| Crystal | Case | Functional | Remark | Result |
|---|---|---|---|---|
| nitrogen incorporated in place of oxygen in an amorphous In-Ga-O network (In-to-Ga ratio of 1 to 2) | O site originally coordinated by Ga (1.84 Å) and two In (2.11 and 2.19 Å) | HSE06 (relaxed in HSE06) | a learned potential made the glass; not checked against measurements, and a related check on crystals missed; one site in one model | incorporation energy of ½N2 into the O vacancy (initial charge 0, final charge -1, Fermi energy at the CBM, negative if exothermic) -0.01 eV; incorporation energy of ½N2 into the O vacancy (initial charge +2, final charge -1, Fermi energy at the CBM, negative if exothermic) -1.53 eV |
| substitutional N at the O site in a-InGaZnO with In:Ga:Zn = 2:1:1 | O site originally coordinated by two Ga at 1.83 and 1.84 Å and one Zn at 2.03 Å | HSE06 | a learned potential made the glass; not checked against measurements, and a related check on crystals missed; one site in one model | incorporation energy of ½N2 into the O vacancy (initial charge 0, final charge -1, Fermi energy at the CBM, negative if exothermic) 0.28 eV; incorporation energy of ½N2 into the O vacancy (initial charge +2, final charge -1, Fermi energy at the CBM, negative if exothermic) 1.06 eV |
| fluorine incorporated in place of oxygen in an amorphous In-Ga-O network (In-to-Ga ratio of 2 to 1) | O site originally coordinated by Ga (1.84 Å) and two In (2.11 and 2.20 Å) | HSE06 | a learned potential made the glass; not checked against measurements; one site in one model | incorporation energy of ½F2 into the O vacancy (initial charge 0, final charge +1, Fermi energy at the CBM, negative if exothermic) -4.80 eV; incorporation energy of ½F2 into the O vacancy (initial charge +2, final charge +1, Fermi energy at the CBM, negative if exothermic) -3.35 eV |
| nitrogen-on-oxygen substitutional defect in InGaZnO4 (amorphous, low density, 5.24 g/cm³) | mean of the values at the individual sites | HSE06 | a learned potential made the glass; not checked against measurements, and a related check on crystals missed | incorporation energy of ½N2 into the O vacancy (initial charge 0, final charge -1, Fermi energy at the CBM, negative if exothermic) 0.25 eV; incorporation energy of ½N2 into the O vacancy (initial charge +2, final charge -1, Fermi energy at the CBM, negative if exothermic) -0.19 eV |
| fluorine incorporated in place of oxygen in an amorphous In-Ga-O network (In-to-Ga ratio of 1 to 1) | O site originally coordinated by Ga (1.83 Å) and two In (2.11 and 2.16 Å) | HISS | a learned potential made the glass; not checked against measurements; one site in one model | incorporation energy of ½F2 into the O vacancy (initial charge 0, final charge +1, Fermi energy at the CBM, negative if exothermic) -4.51 eV; incorporation energy of ½F2 into the O vacancy (initial charge +2, final charge +1, Fermi energy at the CBM, negative if exothermic) -6.07 eV |
| F on O's site in amorphous In-Ga-Zn oxide (In:Ga:Zn = 4:1:1) | at an O site originally bonded to In at 2.12 Å, In at 2.15 Å, In at 2.17 Å, In at 2.20 Å | DD-PBE0 | a learned potential made the glass; not checked against measurements; one site in one model | incorporation energy of ½F2 into the O vacancy (initial charge 0, final charge +1, Fermi energy at the CBM, negative if exothermic) -4.32 eV; incorporation energy of ½F2 into the O vacancy (initial charge +2, final charge +1, Fermi energy at the CBM, negative if exothermic) -3.64 eV |
| fluorine incorporated in place of oxygen in an amorphous Ga-Zn-O network (Ga-to-Zn ratio of 1 to 1) | parent site O, CN = 4: Ga (1.89 Å), Zn (1.94, 1.97, 2.05 Å) | HISS | a learned potential made the glass; not checked against measurements; one site in one model; includes a lasting rearrangement of the glass | incorporation energy of ½F2 into the O vacancy (initial charge 0, final charge +1, Fermi energy at the CBM, negative if exothermic) -3.54 eV; incorporation energy of ½F2 into the O vacancy (initial charge +2, final charge +1, Fermi energy at the CBM, negative if exothermic) -6.24 eV |
| F on O's site in amorphous In-Ga-Zn oxide (In:Ga:Zn = 2:3:1) | at an O site originally bonded to Ga at 1.94 Å, Ga at 2.06 Å, In at 2.23 Å, In at 2.37 Å | DD-PBE0 | a learned potential made the glass; not checked against measurements; one site in one model | incorporation energy of ½F2 into the O vacancy (initial charge 0, final charge +1, Fermi energy at the CBM, negative if exothermic) -4.44 eV; incorporation energy of ½F2 into the O vacancy (initial charge +2, final charge +1, Fermi energy at the CBM, negative if exothermic) -5.21 eV |
| substitutional F at the O site in a-InGaZnO with In:Ga:Zn = 2:1:3 | O site, originally CN = 4 with r(O–In) = 2.15, 2.18, 2.22, 2.28 Å | HSE06 | a learned potential made the glass; not checked against measurements; one site in one model | incorporation energy of ½F2 into the O vacancy (initial charge +2, final charge +1, Fermi energy at the CBM, negative if exothermic) -3.91 eV |
| substitutional F at the O site in a-InGaZnO with In:Ga:Zn = 10:1:1 | parent site O, CN = 4: Zn (2.03 Å), In (2.13, 2.16, 2.37 Å) | HSE06 (relaxed in HSE06) | a learned potential made the glass; not checked against measurements; one site in one model | incorporation energy of ½F2 into the O vacancy (initial charge 0, final charge +1, Fermi energy at the CBM, negative if exothermic) -4.22 eV; incorporation energy of ½F2 into the O vacancy (initial charge +2, final charge +1, Fermi energy at the CBM, negative if exothermic) -3.76 eV |
| N on O's site in amorphous In-Ga-Zn oxide (In:Ga:Zn = 3:1:1) | at an O site originally bonded to Ga at 1.87 Å, In at 2.18 Å, In at 2.25 Å, In at 2.30 Å | HSE06 | a learned potential made the glass; not checked against measurements, and a related check on crystals missed; one site in one model | incorporation energy of ½N2 into the O vacancy (initial charge 0, final charge -1, Fermi energy at the CBM, negative if exothermic) 0.28 eV; incorporation energy of ½N2 into the O vacancy (initial charge +2, final charge -1, Fermi energy at the CBM, negative if exothermic) 0.11 eV |
| substitutional F at the O site in a-InGaZnO with In:Ga:Zn = 1:2:1 | parent site O, CN = 3: Ga (1.85 Å), Zn (1.94 Å), In (2.27 Å) | HSE06 (relaxed in HSE06) | a learned potential made the glass; not checked against measurements; one site in one model | incorporation energy of ½F2 into the O vacancy (initial charge 0, final charge +1, Fermi energy at the CBM, negative if exothermic) -4.30 eV; incorporation energy of ½F2 into the O vacancy (initial charge +2, final charge +1, Fermi energy at the CBM, negative if exothermic) -5.53 eV |
| N_O in a-Ga2O3 | O site, originally CN = 4 with r(O–Ga) = 1.86, 1.94, 2.05, 2.08 Å | HSE06 | a learned potential made the glass; not checked against measurements, and a related check on crystals missed; one site in one model | incorporation energy of ½N2 into the O vacancy (initial charge 0, final charge -1, Fermi energy at the CBM, negative if exothermic) -0.59 eV; incorporation energy of ½N2 into the O vacancy (initial charge +2, final charge -1, Fermi energy at the CBM, negative if exothermic) -1.80 eV |
| nitrogen incorporated in place of oxygen in an amorphous In-Ga-O network (In-to-Ga ratio of 3 to 1) | parent site O, CN = 4: Ga (1.95 Å), In (2.14, 2.26, 2.45 Å) | r2SCAN | a learned potential made the glass; not checked against measurements, and a related check on crystals missed; one site in one model | incorporation energy of ½N2 into the O vacancy (initial charge 0, final charge -1, Fermi energy at the CBM, negative if exothermic) 0.80 eV; incorporation energy of ½N2 into the O vacancy (initial charge +2, final charge -1, Fermi energy at the CBM, negative if exothermic) 1.49 eV |
| Cl on O's site in amorphous In-Ga-Zn oxide (In:Ga:Zn = 1:3:2) | mean over sites | HISS | a learned potential made the glass; not checked against measurements | incorporation energy of ½Cl2 into the O vacancy (initial charge 0, final charge +1, Fermi energy at the CBM, negative if exothermic) -0.85 eV; incorporation energy of ½Cl2 into the O vacancy (initial charge +2, final charge +1, Fermi energy at the CBM, negative if exothermic) -2.26 eV |
| Cl on O's site in amorphous In2O3 | at an O site originally bonded to In at 2.09 Å, In at 2.14 Å, In at 2.17 Å | HSE06 (relaxed in HSE06) | a learned potential made the glass; not checked against measurements; one site in one model | incorporation energy of ½Cl2 into the O vacancy (initial charge +2, final charge +1, Fermi energy at the CBM, negative if exothermic) -0.77 eV |